First-principles data

Q: What does r2SCAN+rVV10 give for (001)-oriented polar orthorhombic Hf0.5Zr0.5O2 (space group Pca2_1) between short-circuited (0001)-oriented titanium electrodes (8 cation planes thick, ordered alloy, hcp Ti strained to fit the film, abrupt single-domain model, polarization counted from cubic fluorite, planes counted from the interface that the polarization points away from) (remark: not checked against measurements; the film became distorted at an interface)?
A: The mean cation Bader charge in cation plane 1 is 2.17 e, the mean cation Bader charge in cation plane 2 is 2.67 e, the mean cation Bader charge in cation plane 3 is 2.67 e, the mean cation Bader charge in cation plane 4 is 2.67 e, the mean cation Bader charge in cation plane 5 is 2.67 e and the mean cation Bader charge in cation plane 6 is 2.63 e.

Q: What does DFT (r2SCAN) give for N on Ga's site in wurtzite GaN (space group P63mc) (charge +3, Cs symmetry)?
A: The bond length N-N (the shortest at the defect) is 1.314 Å and the net spin moment is 1 μB.

Task: estimate the DFT (r2SCAN) result for Ti on Si's site near the interface of pseudomorphic Si0.75Ge0.25 on Si(001) (2.0 Å into the Si from interface 1, at a site bonded to 4 Si) (remark: one site in one model).
Answer: effective correlation energy U (charge 0) 1.21 eV

Task: estimate the HSE06 (partly with r2SCAN force constants) + T-matrix result for a magnesium-on-carbon substitution (Mg_C) in 4H-silicon carbide (space group P63mc, no. 186) (4H, C(k) site, q = +2, 2 unpaired electrons, off-center Mg) (remark: not checked against measurements; the defect's scattering is probably a little low; a charged defect's resonance can depend on the cell's size; leaves out scattering by the defect's spin or reorientation; from a small supercell, whose images affect the defect strongly).
Answer: lowest resonant phonon-scattering frequency (sharp or broad, from the scattering phase shifts) 3.4 THz

Task: estimate the optB86b-vdW on r2SCAN geometries result for migration of the cadmium interstitial in tantalum diboride (TaB2) (space group P6/mmm, no. 191) (remark: not checked against measurements).
Answer: migration barrier (within the (001) plane) 2.64 eV, upper bound on the migration barrier (in all three dimensions) 4.61 eV, solution energy at the highest saddle (against bulk Cd) 13.71 eV, energy of the true interstitial above the lowest form, where it takes a host atom's site 2.35 eV and migration barrier as a true interstitial, never resting on a host atom's site 2.29 eV

Task: estimate the DD-r2SCAN result for Al on Si's site next to interstitial F in alpha-quartz SiO2 (space group P3221) (in its lowest form at each charge) (remark: not checked against measurements).
Answer: relaxation volume (charge -1, Fermi level at the valence band top) 35.1 Å³ and relaxation volume (charge -1, Fermi level at the conduction band bottom) 14.5 Å³

Task: estimate the r2SCAN+rVV10//rev-vdW-DF2 result for CH3O* → CH3* + O* on Si-terminated HfSi(210) (b < c < a) (remark: not checked against measurements).
Answer: reaction energy (each species adsorbed separately) -1.04 eV

Task: estimate the r2SCAN + transition-state theory with a kT/h prefactor result for an O vacancy near the interface of amorphous ZrO2 on amorphous Al2O3 (5.2 Å into the amorphous Al2O3 from interface 1, total charge +2, reaction: H in the O vacancy + H on a nearby anion → the vacancy + H2) (remark: one path at one site in one model; not checked against measurements).
Answer: log10 of the zero-point-corrected forward rate per second (at 125 °C) 3.8 and log10 of the zero-point-corrected forward rate per second (at 400 °C) 7.7